DFT results

- Zr26NbP27 (space group Fm-3m): DFT-r2SCAN formation energy from the elements -1.48 eV per atom